* monoclinic K2Zn(NH2)4 (#14): r2SCAN shifted to the HSE06 gap absorption threshold for vertical transitions at α = 1 μm⁻¹ 3.78 eV, computed absorption edge offset above Eg 0.05 eV, absorption threshold for vertical transitions at α = 10 μm⁻¹ 5.79 eV, coefficient of direct absorption for 589 nm light 0.00 per μm, maximum theoretical PV efficiency for a 0.5-micrometer-thick absorber (direct absorption only) 0.3 %